Q: What does r²SCAN give for O-deficient site (V_O) with 2 F added, close to the a-Al2O3/a-InGaZn4O7 interface (z = 0.2 Å into amorphous InGaZn4O7, with z = 0 at interface 2) (remark: one site in one model; a lower structure may be missing; not checked against measurements)?
A: The BE (positive if bound) vs. 2 separate interstitial F 7.0 Å into a-InGaZn4O7, E_F set at the a-InGaZn4O7 VBM is 1.74 eV, the binding energy of 2 F atoms relative to separate interstitials 7.0 Å into amorphous InGaZn4O7 (positive if bound), Fermi level in the middle of the amorphous InGaZn4O7 band gap is 1.74 eV and the E_bind (>0 if bound) with respect to 2 separate F_i at 7.0 Å inside a-InGaZn4O7, E_F at the a-InGaZn4O7 conduction-band minimum is 1.74 eV.